Calculations on Be-doped wurtzite ZnO with Be on 25% of cation sites (single-domain (0001) epitaxial film, -1% biaxial strain, alloy modeled by one Zn36Be12O48 SQS) with DFT (PBEsol) (remark: not checked against measurements) yield an elastic constant C11 of 240 GPa, an elastic constant C12 of 132 GPa, an elastic constant C13 of 113 GPa, an elastic constant C33 of 259 GPa and an elastic constant C44 of 48 GPa. With LAK on r2SCAN geometries, we obtain for an O atom (neighbours In at 2.06 Å (which has 4 O), In at 2.15 Å (4 O), In at 2.24 Å (6 O); 3.65 Å from the defect) at an O vacancy holding one H (charge 0; as H on metal; the missing O was bonded to 1 In, 2 Ga and 1 Zn; nearest metals In at 1.8 Å, Ga at 2.0 Å, Zn at 2.2 Å, Ga at 2.5 Å and Ga at 3.5 Å) in amorphous In-Ga-Zn oxide (In:Ga:Zn = 3:2:1) (remark: not checked against measurements; a learned potential made the glass; it may ionize in a larger cell; this form is never the stable one in HSE06) an isotropic ¹⁷O hyperfine coupling of -46.6 MHz, a principal ¹⁷O hyperfine value (smallest in size) of -36.5 MHz, a principal ¹⁷O hyperfine value (middle in size) of -36.9 MHz and a principal ¹⁷O hyperfine value (largest in size) of -66.4 MHz. Calculations on an O atom (of a hydroxyl; neighbours Zn at 1.96 Å (which has 4 O), Zn at 1.97 Å (4 O); H at 0.967 Å; 0.97 Å from the defect) at interstitial H (charge -1; as a hydroxyl; nearest metals Zn at 2.4 Å, Zn at 2.4 Å, Zn at 2.6 Å, Zn at 2.8 Å and Zn at 2.9 Å) in In-Zn-O in the amorphous phase (In:Zn at. ratio 1:5) with HSE06 ΔSCF on r2SCAN geometries (remark: a learned potential made the glass; it may ionize in a larger cell; metals trap two of the electrons, and in HSE06 such forms are almost never as stable as charge +1; includes a lasting rearrangement of the glass; without the cell's charged background, about 0.2 eV higher per unit of positive charge) yield a core-level O 1s binding-energy shift (relative to its element's mean in the defect-free film) of 1.34 eV. With r2SCAN meta-GGA, we obtain for Al_Ni-V_Ni pair in Al3Ni (Pnma) (remark: not checked against measurements; a lower path may exist) a migration volume (along b) of 1.8 Å³, a Vineyard attempt frequency (along b) of 840 THz and a magnitude of the saddle's imaginary frequency (along b) of 3.1 THz. With r2SCAN molecular dynamics, we obtain for one impact of a neutral 25 eV He atom on monolayer of MoS2 (incident along the normal, on a line that passes 1.44 Å from S at the top and 1.89 Å from S at the top, slab at 0 K, depths below the host's highest atom, negative above it) (remark: one trajectory, not a mean) a distance from the projectile to its nearest atom (at 10.3 fs) of 1.78 Å, a distance from the projectile to its nearest atom (at 12.5 fs) of 1.67 Å, a distance from the projectile to its nearest atom (at 17 fs) of 1.72 Å, a distance from the projectile to its nearest atom (at 21.3 fs) of 1.79 Å, a distance from the projectile to its nearest atom (at 23.2 fs) of 2.08 Å and a distance from the projectile to its nearest atom (at 27.1 fs) of 3.04 Å. With HSE06 (relaxed in HSE06) + transition-state theory with r2SCAN prefactors, we obtain for interstitial hydrogen in amorphous indium gallium zinc oxide (In:Ga:Zn = 5:1:3) (168-atom model no. 3) (remark: a learned potential made the glass; the activation energy is too high, to judge by measurements) a log10 of the defect's diffusivity in cm²/s (charge +1, at 100 °C) of -18.4, a log10 of the defect's diffusivity in cm²/s (charge +1, at 200 °C) of -14.9, a log10 of the defect's diffusivity in cm²/s (charge +1, at 300 °C) of -12.6 and a log10 of the defect's diffusivity in cm²/s (charge +1, at 400 °C) of -11.1. Calculations on an O atom (bonded to 1 Ga and 3 Zn; 3.77 Å from the defect) at an O vacancy holding two H (charge +2; as one H on metal and a hydroxyl; the missing O was bonded to 1 Ga and 3 Zn; nearest metals Ga at 1.7 Å, Zn at 2.0 Å, Zn at 2.1 Å, Zn at 2.4 Å and Ga at 3.3 Å) in amorphous In-Ga-Zn-O (In:Ga:Zn = 1:3:6) with HSE06 on r2SCAN geometries (remark: such values missed their lab check; a learned potential made the glass; includes a lasting rearrangement of the glass) yield a quadrupole coupling C_Q of ¹⁷O of 4.43 MHz. With r2SCAN-D4//ωB97X-D3(BJ), we obtain for the gas-phase ion-pair formation e⁻ + Zr(NEt2)2 → Zr(NEt2)⁻ + NEt2⁺ (rearranged) + e⁻ (remark: not checked against measurements; a ground state's spin is unsure) a thermochemical threshold energy at 0 K of 8.48 eV. With a mean-field microkinetic model on r2SCAN+rVV10//rev-vdW-DF2 (worse than guessing on published processes), we obtain for thermal atomic layer deposition of ruthenium on Ru(0001) using sequential pulses of bis(ethylcyclopentadienyl)ruthenium, O2 and CH3OH (doses: 10 Pa for 2 s then 100 Pa for 10 s then 100 Pa for 10 s, with 5 s purges) (remark: this model missed its lab check; the model has no sink for the precursor's carbon, so any that stays limits growth; no growth of Ru, with solid C favoured; that may be false, as this functional puts deposition too far uphill) a net Ru growth per cycle (100 °C) of 0.00 atoms/nm². With HSE06-D3(BJ)//r2SCAN+rVV10, we obtain for the reaction In* + F* + H2(g) → InH* + HF(g) at a top In atom (originally bonded to 6 F) on InF3 (01-12) (1.17 nm² supercell) (remark: not checked against measurements; a state may be metastable) a reaction energy of the ligand's uptake of 1.08 eV. With rev-vdW-DF2, we obtain for the I-transfer step from adsorbed WOI4 to the W(110) surface, WOI4* → WOI3* + I* (remark: this method missed its lab check; a reactant or product has no intact minimum) an energy of the transition state relative to the gas-phase reactant of -7.06 eV. Calculations on polar orthorhombic (Pca21) Hf0.5Zr0.5O2 with Ce on 6.25% of the cation sites ((111) film at -1% biaxial strain, one quasi-random Hf15Zr15Ce2O64 cell, single domain, axis 1 the long one and 3 along the polarization as counted from fluorite) with r2SCAN+rVV10 (remark: not checked against measurements) yield an elastic constant C44 of 91 GPa, an elastic constant C55 of 94 GPa and an elastic constant C66 of 131 GPa. Calculations on oxygen atoms inserted at random interstitial positions in Ta (Im-3m) (N_defects/N_sites = 3.0/100) with r2SCAN on PBEsol geometries yield a rough share of the projected density of states at the Fermi level (on Ta) of 100 % and a rough share of the projected density of states at the Fermi level (on O) of 0.0 %. Calculations on the aqueous cleavage of the B-N bond of B(OH)2-NHBH2 (a cluster model of boron nitride) by acid hydrolysis with H3O⁺ (3 further explicit waters, etchant at 1 mol/L, associative path) with LC-ωPBE-D3(BJ)/SMD//B3LYP-D4 (remark: this method missed its lab check; in ωB97M-V/SMD it lies below a neighboring minimum, so is no barrier from that side; probably too high, as the hydronium must stay beside the bond) yield a Gibbs energy of the third transition state relative to the separated reactants (B-N breaks and H transfer, 25 °C) of 68.6 kJ/mol. Calculations on As substituting for Si at the coincidence interface of tetragonal WSi2(110) with Si-terminated 3C-SiC(111) (one impurity atom per 0.71 nm², near-coincidence match of 4:9 surface cells, in-plane rotation 0.2°, misfit accommodated by straining SiC -1.7% and -2.5%) with DFT (PBEsol) (remark: the same calculation in r2SCAN missed its lab check; an idealized interface, with no sites tried inside the SiC; includes a transfer of charge that parted faces wouldn't have) yield a Rice-Wang change in the work of separation per solute atom (negative if embrittling) (solute on the SiC fracture surface) of -0.95 eV. With r2SCAN-D4//ωB97X-D3(BJ), we obtain for the gas-phase ligand exchange Pt(CH3)2(CO)2 + SiH2Cl2 → Pt(CH3)Cl(CO)2 + SiH2ClCH3 (remark: not checked against measurements) a reaction enthalpy at 298 K of -15.1 kJ/mol.